Within DFT-r2SCAN, K$_{2}$SrZn$_{2}$O$_{4}$ [C2/m] is found to have a density of 3.95 g/cm^3, a ΔE vs. competing phases of 9 meV per atom and an atomization energy per atom of 3.83 eV atom⁻¹.